Calculated properties

HSE predicts that a (010)-oriented surface of potassium tetrafluoroberyllate (Pnma) (top layer F, then K<sub>2</sub>BeF<sub>2</sub>, from the bulk band edges) has an electron affinity of 0.02 eV.
r²SCAN gives a (10-10)-oriented surface of hexagonal gallium(III) sulfide (top layer Ga, then Ga<sub>3</sub>S<sub>6</sub>, from the bulk band edges) an electron affinity of 3.76 eV.
HSE gives a (100)-oriented surface of 3C-gallium phosphide (top layer a half layer of Ga, then P, from the bulk band edges) an electron affinity of 3.00 eV. Experiment gives it an electron affinity of 3.4 eV ((100) face, cleaned and annealed surface, UV photoemission).
r2SCAN+rVV10 gives a (110)-oriented surface of ZnIn<sub>2</sub>SnAs<sub>4</sub> (I-42m) (top layer As, then 2 In, from the bulk band edges) an electron affinity of 4.78 eV.
HSE predicts that a (001)-oriented surface of thallium(III) selenide (C2/c) (top layer Se, then Se and Tl, from the bulk band edges) has an electron affinity of 4.08 eV.
HSE gives a (110)-oriented surface of AgZn<sub>2</sub>AlSe<sub>4</sub> (I-42m) (top layer Se, then 2 Zn, from the bulk band edges) an electron affinity of 4.19 eV.
HSE gives a (010)-oriented surface of HgP<sub>2</sub> (Pna2<sub>1</sub>) (top layer P, then Hg, from the bulk band edges) an electron affinity of 3.40 eV.
HSE predicts that a (010)-oriented surface of Bi<sub>2</sub>Al<sub>4</sub>O<sub>9</sub> (Pbam) (top layer Bi (out of BiAl), then 2 O, Al (out of BiAl), O, O, Al<sub>2</sub>O, O, O, BiAl, 2 O, 2 O, BiAl and O, from the bulk band edges) has an electron affinity of 2.29 eV.